Simulation summary

DFT-PBEsol run on HfSi (space group Pnma), Si on Hf's site paired with one Hf vacancy (remark: not checked against measurements) finished: association energy (> 0 is attractive) for Hf vacancy and Si on Hf's site = 0.04 eV
DFT (r2SCAN) run on alpha-Ge, Al at a substitutional site, defect charge of -1 finished: Al–Ge interatomic distance (4 closest Ge neighbours) = 2.45 angstrom, spring constant along the Al–Ge axis for each of the 4 nearest Ge atoms = 7.1 eV/Å²